Calculated properties

| compound | space group | case | method | remark | result |
|---|---|---|---|---|---|
| gaseous AlH(AsH3) | - | name: (arsine)hydridoaluminium | binary-encounter-Bethe (BEB) theory on Hartree-Fock orbitals with an ωB97M-V threshold | not checked against measurements | maximum total EI cross section 10.2 Å²; incident electron energy at maximum ionization cross section 49 eV |
| reaction Ni(CH3CH(CH2)NC(CH3)NCH(CH3)CH3)(iPr-amd)* → Ni(iPr-amd)* + CH3CH(CH2)NC(CH3)NCH(CH3)CH3* on Al/Ni-terminated NiAl(110) | - | iPr-amd: N,N'-diisopropylacetamidinate | harmonic transition-state theory on optB88-vdW//rev-vdW-DF2 | the same calculation in rev-vdW-DF2 missed its lab check on barriers | log10 of the rate constant of the forward reaction in s⁻¹ at 200 °C 9.8; log10 of the rate constant of the forward reaction in s⁻¹ at 300 °C 10.4; log10 of the rate constant of the forward reaction in s⁻¹ at 400 °C 10.8; common logarithm of the rate constant of the back reaction in s⁻¹ per site, at 300 °C and unit coverages 7.8 |
| Ta(NMe2)5 adsorbed on bare α-Al2O3(0001) | - | coverage 0.73 per nm², reacted: split into TaC8H24N4 (on Al and O) and C2H6N (on Al), 1 Ta-N bond opened | r2SCAN+rVV10 | not checked against measurements; other products may be lower | reaction energy for chemisorption from the gas, with reaction at the surface (negative = exothermic) -4.24 eV |
| single-layer MoS2 with an amorphous SiO2 overlayer | - | Si atom (bonded to 4 O at 1.60 to 1.69 Å; 1.7 Å from the defect's centre; 1.8 Å into the amorphous SiO2 from the interface) at an O dangling bond (backed by one Si) (charge +1; 0.3 Å into the amorphous SiO2 from the interface) in a stack | r2SCAN ΔSCF on HSE06+D3(BJ) geometries | atoms' shifts narrowly missed their lab check; one small model of the interface; atoms move off their sites; the frozen core made Si's shifts 12% too large in test molecules | Si 2p core-level shift relative to the same atom in the defect-free structure 1.14 eV |
| wurtzite AlN alloyed with Mg and Sn at 25% and 25% of the cation sites, respectively | - | no applied stress, one SQS realization with cell contents Al24Mg12Sn12N48 | r2SCAN+rVV10 | - | effective coordination of Al atoms 3.9; average bond length l_av of Al 1.905 Å; effective coordination of Mg atoms 3.9; average bond length l_av of Mg 2.062 Å; effective coordination of Sn atoms 3.9; average bond length l_av of Sn 2.054 Å |
| a-In–Ga–Zn–O with cation ratio In:Ga:Zn = 1:2:1 | - | O atom (bonded to 3 Ga at 1.88 to 1.89 Å), quenched structure 2, no defects | r2SCAN | such values missed their lab check; a learned potential made the glass | oxygen-17 quadrupolar coupling C_Q 5.79 MHz; EFG tensor asymmetry 0.32 |
| surface reaction SiClI* → SiI* + Cl* on the Ni-terminated δ-Ni2Si(100) surface (axes b < a < c) | - | - | rev-vdW-DF2 | this method missed its lab check; an adsorbate has partly split | E_TS − E_IS, with the adsorbed reactant as initial state 0.71 eV |
| dissociation of adsorbed SiH2Cl into SiH2* and Cl* on Si-terminated t-MoSi2(112) (tetragonal) | - | - | rev-vdW-DF2 | the saddle is mainly another motion than the bond's breaking | stretched Si-Cl bond length in the TS geometry (bond breaking) 2.08 Å; imaginary frequency of the transition state (magnitude, rigid slab) 20 cm^-1; net charge on the adsorbate at the saddle point (Bader partitioning) -0.05 e; ZPVE correction to the forward barrier height -0.02 eV |
| amorphous SiO2 film surface with an areal OH density of 4.1/nm² | - | reaction O-[C4H12NSi]* + Ti(NMe2)4 → O-Ti(NMe2)3* + [C4H12NSi]NMe2 (Ti(NMe2)4 = tetrakis(dimethylamido)titanium) at a full inhibitor layer of bis(dimethylamino)dimethylsilane (bound by SiMe2(NMe2)2 + H* → SiC4H12N* + C2H7N; 2.1 per nm²), cell footprint 1.45 nm², gas pressure set to 10 Pa | transition-state theory on rev-vdW-DF2//r2SCAN+rVV10 | not checked against measurements; an unconfirmed saddle; one patch of a glass that a learned potential made; the slab has a lower form; with estimated vibrations | log10 of net reaction events per site per second at 150 °C, disregarding competing reactions -25.0; log10 of net reaction events per site per second at 250 °C, disregarding competing reactions -21.0; log10 of net reaction events per site per second at 350 °C, disregarding competing reactions -18.2 |
| non-crystalline Ga-Zn oxide of metal composition Ga:Zn = 1:5 | - | Zn atom (bonded to 4 O; 3.33 Å from the defect) at an O vacancy holding two H (charge 0; as two H on metals; the missing O was bonded to 4 Zn; nearest metals Zn at 1.7 Å, Zn at 1.8 Å, Zn at 2.8 Å, Zn at 2.9 Å and Zn at 3.7 Å) | HSE06 on r2SCAN geometries | such values missed their lab check; a learned potential made the glass | nuclear quadrupole coupling constant C_Q of ⁶⁷Zn 27.3 MHz |
| isolated slab with 6 metal-atom layers built from bulk ferroelectric Pca21 Hf0.5Zr0.5O2 in the (001) orientation | - | P along c, Hf and Zr ordered on alternate planes, 1×2 in-plane supercell, transfer of 1 O²⁻ per 53 Å² from the negative side to the positive side | PBEsol on r2SCAN+rVV10 geometries | not checked against measurements; it may have no barrier to the lower form; only metastable | surface energy per unit area (mean of both faces) 1.83 J m⁻²; E − E(bulk monoclinic P21/c) 559.3 meV per cation; vacuum-level shift on going from the negatively to the positively polarised face -0.60 eV |
| CCF3 on the (111) surface of iridium | - | - | rev-vdW-DF2 | - | minimum adsorbate–surface C–Ir distance 2.02 Å; internal C-C bond length of the adsorbate 1.51 Å; C-F bond length of the adsorbed species 1.35 Å |
| dissociation of adsorbed acac into adsorbed CH3CCHC(CH3)O and O on Mo(110) | - | acac: acetylacetonate | optB88-vdW//rev-vdW-DF2 | not checked against measurements | reaction energy for separately adsorbed reactants and products -1.69 eV |
| Zr-alloyed SrTiO3 perovskite with 1 Zr on the Ti sublattice per 4 formula units | - | (111) film biaxially strained by -2%, P1 structure, pseudo-cubic cell with a ≤ b ≤ c | r2SCAN+rVV10 | not checked against measurements; for one orientation of the dopants; the cell is polar, so this may be a frozen ferroelectric's response; omits the quantum motion that keeps real SrTiO3 non-polar; includes local shifts around the defects | ionic polarisation (point-charge model, formal valences) 7.5 μC/cm2 |
| Si–N bond cleavage by aqueous OH⁻ in the silicon nitride cluster model Si(OH)3-N(SiH3)2 | - | microsolvated by 3 extra waters, 1 mol/L etchant, associative route | r2SCAN-D4/SMD//B3LYP-D4 | this method missed its lab check; ωB97M-V's Si-N barriers are far below those from measured etch rates | Gibbs energy of activation at 25 °C taken as the largest increase from the reactants or any preceding minimum 71.1 kJ/mol; log10 of the Eyring rate constant per bond (s⁻¹) at 25 °C and 1 M etchant 0.3 |
| monoclinic zirconium dioxide | - | hydrogen in an interstitial position, charge 0, spin 1/2, about C1 symmetry, nucleus: Zr with 7 O at 2.05 to 2.30 Å, 5.71 Å from the atom with the most spin | DD-PBE0 on HSE06 geometries | hardly checked against measurements for such a metal; this charge is never the stable one; the orbital term is left out, and may be large; the isotropic part lacks core polarization | Zr-91 spin-dipolar hyperfine constant A_dip (A∥ = A_iso + 2A_dip) 0.41 MHz |
| gas-phase dissociative ionization e⁻ + NbCl4(SMe) → NbCl4 + SMe⁺ + 2 e⁻ | - | - | ωB97M-V//ωB97X-D3(BJ) | not checked against measurements | thermodynamic threshold (T = 0 K) 11.08 eV |
| titanium adatom on the silicon/titanium-terminated (001) face of C49-type TiSi2 | - | non-reconstructed surface | PBEsol + transition-state theory with r2SCAN vibrations | the same calculation in r2SCAN missed its lab check on pure metals' adatoms; its lowest form is Ti on Si's site plus Si adatom; uses lower magnetic states in which it wasn't relaxed; this ideal face wouldn't be stable in equilibrium | decimal logarithm of the defect diffusivity in cm²/s for surface migration along [100] at 300 °C -13.7; log10 surface mass diffusivity δD [cm³/s], stoichiometric crystal, [100] direction, 100 °C -48.7; log10 surface mass diffusivity δD [cm³/s], stoichiometric crystal, [100] direction, 300 °C -34.9; log10 surface mass diffusivity δD [cm³/s], stoichiometric crystal, [100] direction, 400 °C -31.0 |
| Si(100)-(2×1), with one OH and one H on each dimer, and every OH on the same side of the row | - | etch step (*Si)2(*SiH)Si(OH) + HCl(g) → (*Si)2(*SiH)SiCl + H2O(g) (HCl replacing OH), 1.18 nm² cell | transition-state theory on r2SCAN+rVV10 | this method missed its lab check on barriers | log10 of the reaction rate per free site (s⁻¹) from the gas at 1 Torr and 25 °C -1.3; log10 of the reaction rate per free site (s⁻¹) from the gas at 1 Torr and 250 °C 0.1; log10 of the reaction rate per free site (s⁻¹) from the gas at 1 Torr and 600 °C 1.0; log10 of the surface reaction rate constant in s⁻¹ at 25 °C, from the adsorbed state 0.7; log10 of the surface reaction rate constant in s⁻¹ at 250 °C, from the adsorbed state 5.7; log10 of the surface reaction rate constant in s⁻¹ at 600 °C, from the adsorbed state 8.3 |
| hydrogen-covered AlN(0001) | - | reaction Ga(CH3)3(g) + H* → Ga(CH3)2* + CH4(g) (exchange with a surface group; the molecule's C atom bonds to the surface group's H atom, and the rest of the molecule stays on the surface) at a surface Al atom, 0.75 ML H coverage, 1.00 nm² surface cell | r2SCAN+rVV10 | other bonds change too | transition-state interatomic distance of the C–H bond made in the reaction 1.39 Å; R(Ga-C) in the transition-state geometry, bond broken 2.22 Å; R(Al-H) in the transition-state geometry, bond broken 2.04 Å; lower bound on the TS imaginary frequency 1244 cm^-1 |
| amorphous SiO2 between Mo(110) electrodes with 1.8 more O per nm² | - | O atom (bonded to 2 Si at 1.62 Å with an angle of 139°; 4.4 Å into the amorphous SiO2 from the electrode's outer plane) in a stack | PBEsol ΔSCF on r2SCAN geometries | atoms' shifts narrowly missed their lab check; one small model of the interface; the stack has a lower, rebuilt form; the oxide's binding energies are probably too high | O 1s binding energy relative to the Fermi level, calibrated to one measured line 532.81 eV |
| orthorhombic Pca2_1 Hf0.5Zr0.5O2 doped with Si on 6.25% of the cation sites, with uncompensated vacancies on 3.12% of the O sites | - | no applied stress, one SQS realization with cell contents Hf15Zr15Si2O62 | LDA | not checked against measurements; uncertain, as one strain is very soft | bulk modulus (Voigt–Reuss–Hill average) 211 GPa; VRH shear modulus 86 GPa |
| rhodium metal (Rh) | - | palladium–vacancy pair moving on the rhodium sublattice, path: the lowest for long-range travel | r2SCAN | a rival form or path lies close; the same calculation in PBEsol missed its lab check | migration volume (positive if pressure raises the barrier) 3.0 Å^3; rate of change of the diffusion barrier with equibiaxial tensile strain in the (111) plane, lowest value over orientations -93 meV/%; maximum ∂E_m/∂ε_biax over orientations, (111) plane, tensile strain positive -61 meV/%; min. dE_m/dε over orientations (uniaxial stress ∥ [100], tensile ε > 0) -130 meV/%; max. dE_m/dε over orientations (uniaxial stress ∥ [100], tensile ε > 0) 39 meV/% |
| InGaZnO4 | P2/m | Li on Zn's site next to Sn on Ga's site, with its cations ordered, in its lowest form at each charge | HSE06 | the pair may not be bound; the supercell may bias an open shell's anisotropy; a charge isn't stable at this strain; not checked against measurements | ΔE_form (+2% biaxial strain, (001) plane, q = +2, E_F at VBM) 139 meV |